Relaxed structures from a DFT study of As at the Σ9 (114)[1-10] symmetric tilt grain boundary in bcc Mo

They can include metastable forms and reference structures, such as a clean host or a free molecule. Learned potentials proposed many of the starting structures, and made any amorphous part.

A periodic cell (1 As and 143 Mo atoms), relaxed in r2SCAN with the first 20 atoms held:
144
Lattice="8.9117 0 0 0 9.4523 0 0 0 27.2938" pbc="T T T"
Mo 1.114 3.699 0.082
Mo 5.57 3.699 0.082
Mo 3.342 8.425 0.082
Mo 7.798 8.425 0.082
Mo 1.114 1.07 0.304
Mo 5.57 1.07 0.304
Mo 3.342 5.796 0.304
Mo 7.798 5.796 0.304
Mo 3.342 3.192 1.466
Mo 7.798 3.192 1.466
Mo 1.114 7.918 1.466
Mo 5.57 7.918 1.466
Mo 3.342 0.528 25.355
Mo 7.798 0.528 25.355
Mo 1.114 5.255 25.355
Mo 5.57 5.255 25.355
Mo 3.342 3.078 26.033
Mo 7.798 3.078 26.033
Mo 1.114 7.804 26.033
Mo 5.57 7.804 26.033
Mo 3.343 0.628 2.086
Mo 7.798 0.627 2.087
Mo 1.113 5.354 2.084
Mo 5.57 5.355 2.084
Mo 1.115 2.664 2.861
Mo 5.571 2.664 2.86
Mo 3.342 7.392 2.86
Mo 7.798 7.392 2.86
Mo 1.115 0.067 3.555
Mo 5.571 0.066 3.556
Mo 3.343 4.793 3.553
Mo 7.799 4.792 3.553
Mo 3.342 2.136 4.348
Mo 7.798 2.136 4.348
Mo 5.57 6.862 4.346
Mo 1.114 6.864 4.351
Mo 1.114 4.264 5.044
Mo 5.57 4.264 5.043
Mo 3.343 8.988 5.048
Mo 7.799 8.989 5.048
Mo 1.114 1.631 5.814
Mo 5.571 1.631 5.81
Mo 3.342 6.361 5.809
Mo 7.798 6.361 5.809
Mo 3.341 3.745 6.521
Mo 7.798 3.745 6.522
Mo 1.113 8.469 6.525
Mo 5.569 8.47 6.528
Mo 3.341 1.097 7.319
Mo 7.797 1.097 7.319
Mo 1.113 5.829 7.323
Mo 5.569 5.832 7.313
Mo 1.113 3.215 8.009
Mo 5.568 3.215 8.011
Mo 3.336 7.943 8.026
Mo 7.801 7.943 8.027
Mo 1.113 0.586 8.792
Mo 5.568 0.584 8.776
Mo 3.341 5.322 8.765
Mo 7.795 5.322 8.765
Mo 3.352 2.705 9.479
Mo 7.786 2.705 9.479
Mo 1.113 7.445 9.504
Mo 5.569 7.44 9.501
Mo 3.336 0.051 10.302
Mo 7.802 0.051 10.303
Mo 1.113 4.781 10.266
Mo 5.569 4.79 10.266
Mo 1.113 2.17 10.952
Mo 5.57 2.174 10.979
Mo 3.339 6.923 10.99
Mo 7.8 6.923 10.99
Mo 3.381 4.216 11.658
Mo 7.758 4.218 11.658
Mo 5.569 8.928 11.71
Mo 1.113 8.974 11.818
Mo 3.38 1.654 12.384
Mo 7.76 1.655 12.384
Mo 1.114 6.417 12.371
Mo 5.569 6.373 12.393
As 1.113 3.802 13.235
Mo 5.571 1.01 13.736
Mo 3.345 5.726 13.743
Mo 7.795 5.727 13.743
Mo 1.114 1.217 13.754
Mo 5.566 3.615 13.914
Mo 3.303 8.381 13.91
Mo 7.831 8.38 13.913
Mo 1.113 6.226 15.127
Mo 5.568 6.267 15.095
Mo 3.372 1.518 15.151
Mo 7.766 1.517 15.153
Mo 1.112 8.82 15.653
Mo 3.36 4.098 15.802
Mo 7.776 4.097 15.801
Mo 5.567 8.81 15.755
Mo 5.568 2.037 16.534
Mo 1.113 2.064 16.542
Mo 3.331 6.775 16.517
Mo 7.805 6.775 16.516
Mo 5.568 4.644 17.189
Mo 3.334 9.369 17.201
Mo 7.801 9.368 17.202
Mo 1.112 4.649 17.254
Mo 3.347 2.587 18.021
Mo 7.79 2.587 18.021
Mo 1.113 7.307 17.993
Mo 5.569 7.308 17.996
Mo 1.112 0.462 18.683
Mo 5.568 0.454 18.714
Mo 3.337 5.193 18.728
Mo 7.8 5.194 18.727
Mo 1.113 3.087 19.487
Mo 5.569 3.089 19.474
Mo 3.336 7.817 19.47
Mo 7.802 7.817 19.469
Mo 3.341 0.976 20.18
Mo 7.797 0.976 20.18
Mo 1.113 5.709 20.187
Mo 5.569 5.706 20.174
Mo 3.342 3.625 20.984
Mo 7.797 3.626 20.984
Mo 1.114 8.348 20.974
Mo 5.57 8.351 20.972
Mo 1.113 1.507 21.679
Mo 5.57 1.51 21.683
Mo 3.345 6.241 21.686
Mo 7.795 6.241 21.686
Mo 1.115 4.139 22.438
Mo 5.569 4.137 22.437
Mo 3.342 8.863 22.434
Mo 7.798 8.863 22.434
Mo 1.114 6.745 23.15
Mo 5.57 6.744 23.149
Mo 3.341 2.016 23.151
Mo 7.798 2.016 23.151
Mo 3.343 4.68 23.943
Mo 7.798 4.679 23.943
Mo 1.115 9.405 23.941
Mo 5.57 9.403 23.937
Mo 1.115 2.555 24.648
Mo 5.57 2.553 24.651
Mo 3.342 7.282 24.652
Mo 7.8 7.282 24.652

A slab (1 As and 143 Mo atoms), relaxed in r2SCAN with the first 20 atoms held:
144
Lattice="8.9117 0 0 0 9.4523 0 0 0 38.85" pbc="T T F"
Mo 3.34 0.533 18.124
Mo 7.796 0.533 18.124
Mo 1.112 5.259 18.124
Mo 5.568 5.259 18.124
Mo 3.34 3.082 18.81
Mo 7.796 3.082 18.81
Mo 1.112 7.808 18.81
Mo 5.568 7.808 18.81
Mo 1.112 3.729 20.151
Mo 5.568 3.729 20.151
Mo 3.34 8.455 20.151
Mo 7.796 8.455 20.151
Mo 1.112 1.107 20.379
Mo 5.568 1.107 20.379
Mo 3.34 5.833 20.379
Mo 7.796 5.833 20.379
Mo 3.34 3.213 21.536
Mo 7.796 3.213 21.536
Mo 1.112 7.939 21.536
Mo 5.568 7.939 21.536
As 1.108 1.009 6.527
Mo 5.563 1.075 6.5
Mo 3.342 5.805 6.495
Mo 7.789 5.805 6.495
Mo 5.564 3.547 7.144
Mo 3.304 8.234 7.131
Mo 7.826 8.233 7.13
Mo 1.106 3.565 7.187
Mo 5.564 6.268 7.741
Mo 3.402 1.513 7.77
Mo 7.724 1.512 7.77
Mo 1.108 6.218 7.757
Mo 5.564 8.86 8.434
Mo 3.331 4.166 8.458
Mo 7.8 4.167 8.458
Mo 1.108 8.819 8.541
Mo 1.109 2.062 9.227
Mo 5.565 2.093 9.293
Mo 3.339 6.812 9.284
Mo 7.79 6.811 9.285
Mo 1.109 4.702 10.01
Mo 5.564 4.688 10.005
Mo 3.346 9.426 10.01
Mo 7.783 9.426 10.009
Mo 3.329 2.574 10.748
Mo 7.802 2.574 10.75
Mo 5.565 7.297 10.745
Mo 1.109 7.294 10.76
Mo 1.11 0.46 11.479
Mo 5.565 0.463 11.467
Mo 3.335 5.184 11.476
Mo 7.796 5.184 11.476
Mo 1.11 3.08 12.22
Mo 5.566 3.092 12.241
Mo 3.335 7.818 12.248
Mo 7.796 7.819 12.248
Mo 3.34 0.996 12.961
Mo 7.792 0.996 12.961
Mo 1.11 5.715 12.976
Mo 5.565 5.722 12.963
Mo 3.34 3.629 13.728
Mo 7.792 3.629 13.729
Mo 1.11 8.356 13.721
Mo 5.566 8.359 13.726
Mo 5.567 1.517 14.45
Mo 3.341 6.245 14.449
Mo 7.792 6.244 14.449
Mo 1.111 1.521 14.451
Mo 1.112 4.141 15.194
Mo 5.567 4.141 15.2
Mo 3.338 8.869 15.206
Mo 7.796 8.868 15.206
Mo 3.34 2.022 15.926
Mo 7.796 2.022 15.926
Mo 1.111 6.747 15.932
Mo 5.568 6.747 15.928
Mo 3.34 4.677 16.706
Mo 7.797 4.677 16.705
Mo 1.113 9.404 16.701
Mo 5.568 9.403 16.702
Mo 1.113 2.556 17.428
Mo 5.569 2.556 17.424
Mo 3.34 7.283 17.422
Mo 7.798 7.283 17.422
Mo 3.34 0.647 22.167
Mo 7.796 0.647 22.167
Mo 1.112 5.372 22.167
Mo 5.568 5.373 22.167
Mo 1.113 2.683 22.931
Mo 5.569 2.684 22.932
Mo 3.341 7.41 22.931
Mo 7.797 7.41 22.931
Mo 1.113 0.083 23.63
Mo 5.569 0.083 23.63
Mo 3.341 4.809 23.63
Mo 7.796 4.809 23.63
Mo 3.339 2.154 24.423
Mo 7.795 2.154 24.423
Mo 1.111 6.881 24.423
Mo 5.567 6.881 24.423
Mo 1.111 4.277 25.135
Mo 5.567 4.277 25.135
Mo 3.339 9.004 25.135
Mo 7.795 9.004 25.135
Mo 1.111 1.646 25.885
Mo 5.567 1.646 25.885
Mo 3.339 6.372 25.885
Mo 7.795 6.372 25.885
Mo 3.339 3.756 26.596
Mo 7.795 3.756 26.596
Mo 1.111 8.482 26.596
Mo 5.567 8.482 26.596
Mo 3.339 1.113 27.387
Mo 7.795 1.113 27.387
Mo 1.111 5.839 27.388
Mo 5.567 5.839 27.388
Mo 1.111 3.229 28.104
Mo 5.566 3.229 28.104
Mo 3.338 7.955 28.104
Mo 7.794 7.955 28.104
Mo 1.11 0.617 28.847
Mo 5.565 0.617 28.847
Mo 3.337 5.343 28.847
Mo 7.793 5.343 28.847
Mo 3.339 2.735 29.561
Mo 7.795 2.735 29.561
Mo 1.111 7.461 29.561
Mo 5.567 7.461 29.561
Mo 3.339 0.069 30.401
Mo 7.794 0.069 30.401
Mo 1.111 4.795 30.401
Mo 5.566 4.795 30.401
Mo 1.11 2.155 31.093
Mo 5.566 2.155 31.093
Mo 3.338 6.881 31.093
Mo 7.794 6.881 31.093
Mo 3.337 4.172 31.712
Mo 7.793 4.172 31.712
Mo 1.109 8.898 31.712
Mo 5.565 8.898 31.712
Mo 3.338 1.714 32.356
Mo 7.794 1.713 32.356
Mo 1.11 6.44 32.356
Mo 5.566 6.44 32.356

A slab (1 As and 144 Mo atoms), relaxed in r2SCAN with the first 20 atoms held:
145
Lattice="8.9117 0 0 0 9.4523 0 0 0 38.85" pbc="T T F"
Mo 3.34 0.533 18.124
Mo 7.796 0.533 18.124
Mo 1.112 5.259 18.124
Mo 5.568 5.259 18.124
Mo 3.34 3.082 18.81
Mo 7.796 3.082 18.81
Mo 1.112 7.808 18.81
Mo 5.568 7.808 18.81
Mo 1.112 3.729 20.151
Mo 5.568 3.729 20.151
Mo 3.34 8.455 20.151
Mo 7.796 8.455 20.151
Mo 1.112 1.107 20.379
Mo 5.568 1.107 20.379
Mo 3.34 5.833 20.379
Mo 7.796 5.833 20.379
Mo 3.34 3.213 21.536
Mo 7.796 3.213 21.536
Mo 1.112 7.939 21.536
Mo 5.568 7.939 21.536
As 7.792 3.081 5.727
Mo 1.128 1.097 6.469
Mo 5.55 1.097 6.47
Mo 3.338 5.707 6.498
Mo 7.793 5.651 6.502
Mo 1.103 3.565 7.106
Mo 5.571 3.565 7.107
Mo 3.337 8.254 7.122
Mo 7.793 8.256 7.157
Mo 3.336 1.512 7.721
Mo 7.793 1.445 7.802
Mo 1.122 6.228 7.767
Mo 5.551 6.228 7.767
Mo 1.119 8.867 8.439
Mo 5.557 8.867 8.439
Mo 7.794 4.135 8.472
Mo 3.337 4.159 8.486
Mo 1.119 2.072 9.298
Mo 5.557 2.072 9.298
Mo 3.338 6.811 9.277
Mo 7.793 6.817 9.258
Mo 1.114 4.68 10.006
Mo 5.56 4.68 10.005
Mo 3.337 9.408 9.99
Mo 7.793 9.4 10.025
Mo 3.337 2.568 10.742
Mo 1.113 7.302 10.744
Mo 5.564 7.303 10.744
Mo 7.794 2.559 10.755
Mo 1.115 0.453 11.47
Mo 5.561 0.453 11.47
Mo 3.339 5.187 11.479
Mo 7.794 5.179 11.465
Mo 3.339 7.815 12.245
Mo 7.794 7.814 12.245
Mo 1.11 3.093 12.25
Mo 5.568 3.093 12.25
Mo 3.338 0.994 12.956
Mo 7.795 0.997 12.96
Mo 1.11 5.717 12.963
Mo 5.566 5.717 12.963
Mo 3.339 3.628 13.725
Mo 7.795 3.631 13.726
Mo 1.112 8.356 13.724
Mo 5.567 8.356 13.725
Mo 1.111 1.518 14.446
Mo 5.566 1.518 14.446
Mo 7.795 6.245 14.446
Mo 3.339 6.246 14.45
Mo 1.111 4.144 15.206
Mo 5.569 4.144 15.205
Mo 3.34 8.867 15.204
Mo 7.796 8.866 15.206
Mo 3.34 2.02 15.927
Mo 7.796 2.019 15.927
Mo 1.113 6.747 15.925
Mo 5.568 6.747 15.925
Mo 3.341 4.677 16.702
Mo 7.797 4.677 16.702
Mo 1.113 9.402 16.704
Mo 5.568 9.402 16.704
Mo 1.113 2.556 17.424
Mo 5.569 2.556 17.424
Mo 3.341 7.283 17.426
Mo 7.797 7.282 17.423
Mo 3.34 0.647 22.167
Mo 7.796 0.647 22.167
Mo 1.112 5.373 22.167
Mo 5.568 5.374 22.167
Mo 1.113 2.684 22.931
Mo 5.569 2.684 22.931
Mo 3.341 7.41 22.932
Mo 7.797 7.41 22.932
Mo 1.113 0.084 23.63
Mo 5.568 0.084 23.63
Mo 3.341 4.81 23.63
Mo 7.796 4.81 23.63
Mo 3.339 2.155 24.423
Mo 7.795 2.155 24.423
Mo 1.111 6.881 24.424
Mo 5.567 6.881 24.424
Mo 1.111 4.278 25.135
Mo 5.567 4.278 25.135
Mo 3.339 9.004 25.135
Mo 7.795 9.004 25.135
Mo 1.111 1.646 25.885
Mo 5.567 1.646 25.885
Mo 3.339 6.372 25.885
Mo 7.795 6.372 25.885
Mo 3.339 3.756 26.596
Mo 7.795 3.756 26.596
Mo 1.111 8.482 26.596
Mo 5.567 8.482 26.596
Mo 3.339 1.113 27.388
Mo 7.794 1.113 27.388
Mo 1.111 5.84 27.388
Mo 5.566 5.84 27.388
Mo 1.11 3.229 28.105
Mo 5.566 3.229 28.105
Mo 3.338 7.956 28.105
Mo 7.794 7.956 28.105
Mo 1.109 0.617 28.847
Mo 5.565 0.617 28.847
Mo 3.337 5.343 28.847
Mo 7.793 5.343 28.848
Mo 3.338 2.735 29.561
Mo 7.794 2.735 29.562
Mo 1.111 7.461 29.561
Mo 5.566 7.461 29.561
Mo 3.338 0.069 30.402
Mo 7.794 0.069 30.402
Mo 1.11 4.795 30.402
Mo 5.566 4.795 30.402
Mo 1.11 2.155 31.094
Mo 5.566 2.155 31.094
Mo 3.338 6.881 31.094
Mo 7.794 6.881 31.094
Mo 3.337 4.172 31.713
Mo 7.793 4.172 31.713
Mo 1.109 8.898 31.713
Mo 5.565 8.898 31.713
Mo 3.338 1.714 32.356
Mo 7.794 1.714 32.356
Mo 1.11 6.44 32.356
Mo 5.566 6.44 32.356

A slab (1 As and 144 Mo atoms), relaxed in r2SCAN with the first 20 atoms held:
145
Lattice="8.9117 0 0 0 9.4523 0 0 0 38.85" pbc="T T F"
Mo 3.34 0.533 18.124
Mo 7.796 0.533 18.124
Mo 1.112 5.259 18.124
Mo 5.568 5.259 18.124
Mo 3.34 3.082 18.81
Mo 7.796 3.082 18.81
Mo 1.112 7.808 18.81
Mo 5.568 7.808 18.81
Mo 1.112 3.729 20.151
Mo 5.568 3.729 20.151
Mo 3.34 8.455 20.151
Mo 7.796 8.455 20.151
Mo 1.112 1.107 20.379
Mo 5.568 1.107 20.379
Mo 3.34 5.833 20.379
Mo 7.796 5.833 20.379
Mo 3.34 3.213 21.536
Mo 7.796 3.213 21.536
Mo 1.112 7.939 21.536
Mo 5.568 7.939 21.536
Mo 1.111 1.049 6.497
Mo 5.567 1.049 6.497
Mo 3.34 5.776 6.497
Mo 7.796 5.776 6.497
Mo 1.11 3.508 7.136
Mo 5.566 3.508 7.136
Mo 3.338 8.234 7.136
Mo 7.794 8.234 7.136
Mo 3.338 1.495 7.759
Mo 7.794 1.495 7.759
Mo 1.11 6.222 7.759
Mo 5.566 6.222 7.759
Mo 3.339 4.136 8.454
Mo 7.795 4.136 8.454
Mo 1.111 8.862 8.454
Mo 5.567 8.862 8.454
Mo 1.111 2.075 9.287
Mo 5.567 2.075 9.287
Mo 3.339 6.801 9.287
Mo 7.795 6.801 9.287
Mo 1.11 4.682 10.005
Mo 5.566 4.682 10.005
Mo 3.338 9.408 10.005
Mo 7.794 9.408 10.005
Mo 3.339 2.569 10.749
Mo 7.795 2.569 10.749
Mo 1.111 7.295 10.749
Mo 5.567 7.295 10.749
Mo 1.111 0.455 11.473
Mo 5.567 0.455 11.473
Mo 3.339 5.181 11.473
Mo 7.795 5.181 11.473
Mo 1.111 3.088 12.248
Mo 5.567 3.088 12.248
Mo 3.339 7.815 12.248
Mo 7.795 7.815 12.248
Mo 3.339 0.99 12.961
Mo 7.795 0.99 12.961
Mo 1.111 5.716 12.961
Mo 5.567 5.716 12.961
Mo 3.339 3.628 13.724
Mo 7.795 3.628 13.724
Mo 1.111 8.354 13.724
Mo 5.567 8.354 13.724
Mo 1.112 1.516 14.448
Mo 5.567 1.516 14.447
Mo 3.34 6.242 14.447
Mo 7.795 6.242 14.447
Mo 1.112 4.14 15.204
Mo 5.568 4.14 15.204
Mo 3.34 8.867 15.204
Mo 7.796 8.867 15.204
Mo 3.341 2.019 15.926
Mo 7.796 2.019 15.926
Mo 1.113 6.745 15.926
Mo 5.569 6.745 15.926
Mo 3.341 4.676 16.703
Mo 7.797 4.676 16.703
Mo 1.113 9.402 16.703
Mo 5.569 9.402 16.703
Mo 1.113 2.556 17.425
Mo 5.569 2.556 17.424
Mo 3.341 7.282 17.424
Mo 7.797 7.282 17.424
Mo 3.34 0.648 22.167
Mo 7.796 0.649 22.167
Mo 1.112 5.374 22.164
Mo 5.568 5.374 22.165
Mo 1.113 2.685 22.935
Mo 5.569 2.685 22.932
Mo 3.341 7.411 22.93
Mo 7.797 7.411 22.931
Mo 1.112 0.086 23.627
Mo 5.568 0.085 23.628
Mo 3.341 4.811 23.631
Mo 7.796 4.811 23.63
Mo 3.338 2.156 24.424
Mo 7.796 2.156 24.424
Mo 1.111 6.883 24.425
Mo 5.567 6.881 24.422
Mo 1.111 4.278 25.132
Mo 5.567 4.279 25.131
Mo 3.34 9.006 25.134
Mo 7.795 9.005 25.133
Mo 1.111 1.644 25.892
Mo 5.567 1.649 25.883
Mo 3.338 6.374 25.884
Mo 7.795 6.373 25.884
Mo 3.337 3.756 26.598
Mo 7.797 3.756 26.598
Mo 1.111 8.485 26.588
Mo 5.567 8.484 26.594
Mo 3.337 1.114 27.39
Mo 7.795 1.114 27.391
Mo 1.11 5.842 27.389
Mo 5.566 5.842 27.388
Mo 1.11 3.232 28.112
Mo 5.566 3.235 28.094
Mo 3.336 7.955 28.103
Mo 7.796 7.955 28.103
Mo 5.565 0.621 28.838
Mo 1.109 0.607 28.872
Mo 3.342 5.346 28.851
Mo 7.788 5.347 28.851
Mo 1.111 7.448 29.546
Mo 3.35 2.739 29.576
Mo 7.783 2.739 29.576
Mo 5.566 7.467 29.558
Mo 3.329 0.058 30.392
Mo 7.802 0.057 30.392
Mo 1.11 4.807 30.393
Mo 5.566 4.804 30.403
Mo 1.109 2.196 31.079
Mo 5.566 2.158 31.062
Mo 3.339 6.886 31.083
Mo 7.794 6.887 31.083
Mo 3.365 4.177 31.723
Mo 7.766 4.177 31.723
Mo 5.565 8.964 31.711
Mo 1.109 8.878 31.795
Mo 5.567 6.476 32.348
Mo 3.316 1.7 32.386
Mo 7.817 1.701 32.387
Mo 1.112 6.45 32.363
As 1.111 1.315 33.622
